formula  symmetry  case  functional  remark  result
otherwise uncovered GaP(110)  -  reaction H2(g) + Cl* → H* + HCl(g) (exchange with a surface group; the molecule's H atom bonds to the surface group's Cl atom, and the rest of the molecule stays on the surface) at a surface Ga atom, a neighbouring P bears H, 1.25 nm² cell  rev-vdW-DF2//r2SCAN+rVV10  not checked against measurements  overall reaction energy ΔE (isolated reactants → isolated products) 1.06 eV; reaction energy ΔEr before product desorption, referenced to the separated reactants 0.60 eV; gaseous product desorption energy 0.46 eV
the reaction SiBr2* → SiBr* + Br* on Si-terminated HfSi(210) (axes b < c < a)  -  -  rev-vdW-DF2  this method missed its lab check  activation barrier relative to the adsorbed reactant 0.11 eV; saddle-point energy with respect to the gaseous reactant -2.79 eV
NbBr₅ + CH₃CH(CH₃)OH → Nb(CH₃CH(CH₃)O)Br₄ + HBr (protonolysis, gas phase)  -  -  PW6B95-D3(BJ)//ωB97X-D3(BJ)  the same calculation in ωB97M-V missed its lab check on activation energies  enthalpic barrier at 298 K from infinitely separated reactants along the singlet reaction path -7.3 kJ mol⁻¹
GaP (F-43m) with Be replacing 3.12% of the Ga atoms (7.7×10²⁰ cm⁻³)  -  periodic array of neutral dopants, at the undoped r2SCAN lattice, no spin-orbit coupling  r²SCAN  not checked against measurements  impurity scattering potential for holes (rms matrix element times cell volume) at q = 0.58 Å⁻¹ and 0.27 eV from the valence band edge 21 eV Å³
breaking of the Si-N bond of the SiN_x model cluster Si(NHSiH₃)₂(NH₂)-NHSiH₃ by the H₃PO₄/H₃O⁺ pair in water  -  3 further explicit waters, etchant at 1 mol/L, its parts already together, associative path  r2SCAN-D4/SMD//B3LYP-D4  this method missed its lab check  free energy of the product complex with respect to the isolated reactants at 25 °C -78.8 kJ mol⁻¹
an N vacancy with added O near the interface of Si3N4 on the polar faces of GaN  -  6.0 Å into the GaN from interface 2, the N face, (000-1), of GaN against Si3N4  r²SCAN  one site in one model; not checked against measurements  E_pass (vs. O₂ molecules, EF at GaN midgap, exothermic if negative) -5.35 eV; passivation reaction energy (negative if exothermic) from H2O, releasing H2 (Fermi level at mid-gap of GaN) -2.86 eV
Mo vacancy at the Si-terminated MoSi₂(001) surface (C11b structure)  -  ideal cut, lowest-energy termination  GGA-PBEsol  the same calculation in r2SCAN missed its lab check on pure metals' adatoms; a lower path may exist; this ideal face wouldn't be stable in equilibrium; may not be converged with the cell's size  activation energy for diffusion (formation + migration), stoichiometric crystal at 300 °C 3.30 eV
transition state of the gas-phase protolysis MoHCp(CO)3 + N2H4 → MoH(NH2NH)(CO)3 + CpH  -  singlet path  ωB97X-D3(BJ)  -  length of the Mo-C bond being cleaved 2.66 Å; Mayer bond index of the breaking Mo···C bond 0.63; length of the H-N bond being cleaved 1.38 Å; Mayer bond index of the breaking H···N bond 0.31; forming Mo–N bond length 2.14 Å; MBO of the forming Mo–N bond 0.95
GaN  -  niobium-for-gallium substitution (Nb_Ga), charge +1, spin 1/2, about C1 symmetry, nucleus: Ga with 4 N at 1.93 to 1.97 Å, 3.18 Å from the atom with the most spin  HSE  the isotropic part lacks core polarization  principal value of A(⁶⁹Ga) closest to zero 103 MHz; middle principal value of A(⁶⁹Ga) by magnitude 103 MHz; gallium-69 hyperfine parameter along the principal axis of strongest coupling 114 MHz
Ti₃AlC–monoclinic HfO₂–Ti₃AlC junction with all three layers (001)-oriented  -  Mg on Hf's site (2.9 Å into the monoclinic HfO2(001) from the electrode's outer plane; nearest its centre are Mg at 0.0 Å, O at 1.9 Å and O at 2.0 Å) in a stack  PBEsol on r2SCAN geometries  atoms' shifts narrowly missed their lab check; one small model of the interface; the stack's own moments are left out  change in initial-state Hf 4f binding energy caused by the defect at one atom 3.3 Å from its centre -0.20 eV; change in initial-state Ti 2p binding energy caused by the defect at one atom 3.3 Å from its centre 0.14 eV; defect-induced ΔEB(Hf 4f) (initial state, one atom 3.5 Å from the defect center, lower of 2 distinct values there) -0.30 eV; defect-induced Hf 4f XPS binding energy shift in the initial-state approximation for the one atom of the higher-valued of 2 types located 3.5 Å from the center of the defect -0.06 eV; change in initial-state Al 2p binding energy caused by the defect at one atom 3.5 Å from its centre -0.04 eV; change in initial-state O 1s binding energy caused by the defect at one atom 3.5 Å from its centre -0.11 eV
TiRu  No. 221  silver-for-titanium substitution (Ag_Ti)  r²SCAN  not checked against measurements; may not be converged with the cell's size  Ag impurity formation energy, referenced to bulk Ag and bulk Ti 2.84 eV
MnP-type NiSi with Zn substituted on Ni sites at the (011) twin boundary  -  substituting for Ni 3.1 Å from the boundary plane, one solute atom per 0.66 nm²  r²SCAN  not checked against measurements  energy change on moving the solute from a substitutional site in bulk NiSi to the segregation site -0.01 eV
ordered Hf₀.₅Zr₀.₅O₂  No. 7  sulfur-for-oxygen substitution (S_O), polar orthorhombic phase, Hf and Zr in alternate (001) planes, charge +3, spin 1/2, on the O site with 2 Hf and 1 Zr at a mean 2.11 Å, about C1 symmetry  PBEsol on HSE06 geometries  this charge is never the stable one  net spin magnetization summed over all Hf sites 0.09 electrons; net spin magnetization summed over all O sites 0.47 electrons; net spin magnetization summed over all S sites 0.42 electrons; net spin magnetization summed over all Zr sites 0.02 electrons
reaction Ti(N(CH3)2)3(Cp)* → Ti(N(CH3)2)2(Cp)* + N(CH3)2* on Si-terminated C54-TiSi2(111) precovered with 13.2 H per nm²  -  1.82 nm² cell  harmonic transition-state theory on r2SCAN+rVV10//rev-vdW-DF2  the same calculation in rev-vdW-DF2 missed its lab check on clean surfaces' barriers; the surface itself rearranges; counts from the reactant's rearranged layer; the top may be too high, as its layer is in a higher form than the reactant's; the search may have missed a lower arrangement of the layer; may include a further rebuilding of the surface; may be too fast, as any rise to the separated fragments isn't counted  log10(reaction probability per collision from the gas) at 300 °C, site blocking by the layer ignored -9.2
interfacial diffusion of Ge along the Ti-terminated Cu(111)–TiN(111) coincidence boundary  -  matched at 4:3 surface cells, rotated by 30°, TiN strained by -2.4% and -2.4%  RPBE  the same calculation in r2SCAN missed its lab check; an idealized interface  energy difference between substitutional Ge and the most stable state of Ge there 0.00 eV; ΔE(Ge_Cu–V_Cu) vs. the lowest-energy Ge configuration there 0.63 eV; energy of the Ge interstitial/interstitialcy relative to the lowest-energy Ge configuration there 0.59 eV
Si  -  gold-iron pair (Au_Si–Feᵢ), charge -1, spin 2, about Cs symmetry, nucleus: Au with 4 Si at 2.32 to 2.44 Å and 1 Fe at 2.53 Å, part of the defect, 2.53 Å from the atom with the most spin  r2SCAN on HSE06 geometries  the ground state is unsure  local spin population from Voronoi analysis 0.142 electrons
short-circuited TaN(111)/Hf₀.₅Zr₀.₅O₂(001)/TaN(111) capacitor with a polar Pca2_1 film and Ta-terminated electrodes  -  8 cation planes thick, ordered alloy, rock-salt TaN strained to fit the film, abrupt single-domain model, polarization counted from cubic fluorite, with 1/2 O removed and 1/2 F added for each outermost cation at its top interface, polarized away from the top interface  PBEsol on r2SCAN+rVV10 geometries  not checked against measurements  internal electric field along the film normal (positive along the polarization) 2.9 MV/cm
Al₂O₃(0001) (α phase, bare surface)  -  band of the symmetric Si-C stretch of CH3 bonded to Si (mixed with the Al-O stretch of O bonded to three Al and Si; one mode per cell) at the reacting site after the step SiMe3Cl → SiMe3* + Cl*, 1.4 nm² cell  GGA-PBEsol  not checked against measurements; other bonds also changed, which the equation doesn't show; the product may have lower forms; less sure, as it couples to atoms that were held; rough, from few k-points  IIR per cell (in-plane, x + y) 14 km/mol
monoclinic ZrO₂  No. 14  platinum-for-zirconium substitution (Pt_Zr), net spin 2 μB at charge +2 and 1 μB at charge +1  r²SCAN  the same atoms are lower as another defect; one charge would lose its carrier to a band  total mass-weighted distortion ΔQ (+2/+1) 1.23 amu^½ Å; ΔR_max between charge states +2 and +1 0.08 Å
4H-SiC  -  chlorine-oxygen pair (Cl_C–Oᵢ), 4H polytype, charge -1, on the C site with 4 Si at 1.89 Å, atom: O with 3 Si at 1.69 to 1.95 Å, part of the defect  PBEsol ΔSCF on r2SCAN geometries  such values missed their lab check; less sure, as charge may have moved towards the hole  O 1s XPS chemical shift vs. O on the C site (q = +2) -3.59 eV
rutile SnO₂  No. 136  nickel-for-tin substitution (Ni_Sn), charge -1, spin 3/2, about D2h symmetry, nucleus: Sn with 6 O at 2.05 to 2.09 Å, 3.67 Å from the atom with the most spin, mean of 4 alike  r2SCAN on HSE06 geometries  the ground state is unsure; the isotropic part lacks core polarization  isotropic ¹¹⁹Sn hyperfine coupling constant A_iso -3.87 MHz; anisotropic ¹¹⁹Sn hyperfine coupling constant b (A∥ = a + 2b) -1.31 MHz
Na₂Si₂O₅ with an amorphous structure  -  reaction Si-O + HF → Si-F + H-O of one molecule with one Si-O bond, at one 1.57 Å bond picked for a low transition state, with the attacked Si bonded to 4 O, and the leaving O to 1 Si and 3 Na at angles of 99°, 101° and 116° to the bond  r2SCAN+rVV10  a learned potential made the glass; the molecule falls apart with no barrier; the attacked bond doesn't fully break  calculated supercell band gap at Γ in the product state 3.98 eV
hexagonal MoTe₂ (2H, P63/mmc) with 6.25% As occupancy of the Te site (1.6×10²¹ As atoms/cm³)  -  bulk layered crystal, periodic array of neutral dopants, at the undoped r2SCAN+rVV10 lattice  r2SCAN+rVV10  not checked against measurements  average relative change in lattice parameter for an unconstrained cell -0.661 %; fractional change in the c lattice constant if the supercell were relaxed -1.919 %; fractional change in lattice spacing normal to c if the supercell were relaxed -0.033 %; lattice strain Δa/a0 normalised by the number of dopant atoms per unit volume -4.08 Å^3; calculated shift in band-gap energy when only the dopants' lattice strain is included -0.100 eV
HfC  No. 225  molybdenum diffusing by the vacancy mechanism, on Hf's site, paired with a vacancy of Hf  RPBE on r2SCAN geometries  not checked against measurements; a lower path may be missing; activation energies built on it missed their lab check  migration energy for three-dimensional diffusion 5.44 eV; energy of the highest solute–vacancy exchange transition state above the lowest-energy solute–vacancy pair 5.44 eV